Zr2Pt2GaSb [P-4m2, No. 115] by r²SCAN -> E_f -1.1 eV atom⁻¹
Ba2NiSi [Cmcm] by r²SCAN -> E_f -0.3 eV atom⁻¹
HT-TiPtGe by r²SCAN -> crystal density 11.22 g/cm^3, energy of cohesion 5.59 eV atom⁻¹, density of states at the Fermi level 0.124 per eV per atom
Si: the Si(001) surface with 2 Cl and 2 Ge added, structure 5f7779 by r²SCAN -> total energy change from the initial state -0.52 eV
4H polytype of SiC containing 10^17.7 Al dopant atoms/cm³ after growth at 1800 °C in a 10^−1 bar hydrogen ambient with anion share 1 by VASP (PBEsol with hybrid band edges) (remark: hydrogen from H2 or its compound with the anion, whichever gives it the lower chemical potential) -> log10 of the hole concentration in cm⁻³ 15.69, log₁₀(compensating charge density/cm⁻³) 13.77, log₁₀(solubility/cm⁻³) 19.81, dopant supersaturation -1.46 eV
TlBi(PO4)2 [Pm, No. 6] by HSE06 -> computed bandgap energy 1.3 eV
Y2O3 (yttrium(III) oxide) [R-3c, No. 167] by r²SCAN -> E_f -3.8 eV atom⁻¹; vs observed: Y2O3 (C): formation enthalpy -1905.3 kJ/mol (298 K)
ErLuNi2I [P63mc] by r²SCAN (remark: 4f moments left out) -> net magnetic moment μ 0.0 μ_B/atom